DFT results

The (11-20) surface of CuAl4 (space group R-3m) (11.2 Å film) was studied in r²SCAN+D3(BJ), where its near-Fermi-level density of states (DOS, window half-width ≈ 0.2 eV) equals 0.376 states/eV per atom.
Within PBEsol, the (10-10) facet of hexagonal ScRuSi (17.8 Å film) is found to have a near-Fermi-level density of states (DOS, window half-width ≈ 0.2 eV) of 0.436 states/eV per atom.
Within HSE06, Co4ZnGa3 (space group P4/mmm, #123) is found to have a near-Fermi-level density of states (DOS, window half-width ≈ 0.2 eV) of 0.193 states/eV per atom.
The (001) facet of Ti2As (space group I4/mmm, #139) (7.0 Å film) was studied in r2SCAN, where its near-Fermi-level density of states (DOS, window half-width ≈ 0.2 eV) equals 1.158 states/eV per atom.
The (010) facet of Ti2WCo3Ge3 (space group Amm2, #38) (5.2 Å film) was studied in r2SCAN, where its near-Fermi-level density of states (DOS, window half-width ≈ 0.2 eV) equals 0.593 states/eV per atom, its spin polarization around the Fermi energy equals 24.21 % and its maximum local spin moment equals 1.581 Bohr magnetons.
Within r2SCAN, the (11-20) facet of Co2AgAl (space group P-6m2, #187) (6.7 Å film) is found to have a near-Fermi-level density of states (DOS, window half-width ≈ 0.2 eV) of 0.481 states/eV per atom, a spin polarization around the Fermi energy of -30.51 % and a maximum local spin moment of 1.944 Bohr magnetons.
Within HSE06, a slab cut parallel to the (100) plane of HfTaSi (about 11 Å thick (on the ordered crystal's own axes)) is found to have a near-Fermi-level density of states (DOS, window half-width ≈ 0.2 eV) of 0.500 states/eV per atom.
Within PBEsol, the (11-20) facet of IrCo3Ni (space group R3m, #160) (7.7 Å film) is found to have a near-Fermi-level density of states (DOS, window half-width ≈ 0.2 eV) of 1.293 states/eV per atom, a spin polarization around the Fermi energy of -41.54 % and a maximum local spin moment of 1.925 Bohr magnetons.
Within PBEsol, the (010) facet of TaFeGe (space group Pnma, #62) (7.6 Å film) is found to have a near-Fermi-level density of states (DOS, window half-width ≈ 0.2 eV) of 0.792 states/eV per atom, a spin polarization around the Fermi energy of -4.10 % and a maximum local spin moment of 2.060 Bohr magnetons.
A (110) film of RuCuZn2 (about 8 Å thick, with Pd for the outermost Cu) was studied in AM05, where its near-Fermi-level density of states (DOS, window half-width ≈ 0.2 eV) equals 0.867 states/eV per atom.
Within HSE06, a (101) film of RhAuIn4 (about 7 Å thick ({111} on the underlying cubic axes)) (remark: doubtful) is found to have a near-Fermi-level density of states (DOS, window half-width ≈ 0.2 eV) of 0.396 states/eV per atom.
Within LDA, the (110) facet of Mo2RuCu (space group P4mm, #99) (4.5 Å film) (remark: doubtful) is found to have a near-Fermi-level density of states (DOS, window half-width ≈ 0.2 eV) of 0.886 states/eV per atom.
Within PBEsol, the (110) facet of Co2PtNi2 (space group I4/mmm, #139) (5.5 Å film) is found to have a near-Fermi-level density of states (DOS, window half-width ≈ 0.2 eV) of 1.493 states/eV per atom, a spin polarization around the Fermi energy of -57.82 % and a maximum local spin moment of 1.920 Bohr magnetons.
Within MS-PBEl, Mg3PdCu (space group Cmcm) is found to have a near-Fermi-level density of states (DOS, window half-width ≈ 0.2 eV) of 0.333 states/eV per atom.
Within HSEsol, the (11-20) facet of Ti2VC (space group P6_3/mmc, #194) (7.3 Å film) is found to have a near-Fermi-level density of states (DOS, window half-width ≈ 0.2 eV) of 0.398 states/eV per atom.
Within LDA, the (10-11) facet of Co3Ni2 (space group R-3m, #166) (4.2 Å film) is found to have a near-Fermi-level density of states (DOS, window half-width ≈ 0.2 eV) of 1.327 states/eV per atom, a spin polarization around the Fermi energy of -74.99 % and a maximum local spin moment of 1.818 Bohr magnetons.